formula	space group	system	theory	remark	electron band mass [m₀]	measured
ethanenitrile	P2$_{1}$/c, #14	pressure: 6 GPa	r2SCAN+D3(BJ)-ATM	-	1.31	-
C$_{4}$H$_{12}$Sn	Pnma, #62	-	r2SCAN+D3(BJ)	-	0.53	-
cubic strontium titanium trioxide	-	shear strain of +3% between the [001] and [110] directions	DFT (r2SCAN)	-	0.61	SrTiO3 (Pm-3m): electron mass = 1.3 m_e (density-of-states, degenerate n-type, Schottky barrier tunnelling)
C$_{8}$H$_{24}$N$_{6}$NiO$_{4}$	P$\bar{1}$, #2	-	mBEEF	doubtful	7.52	-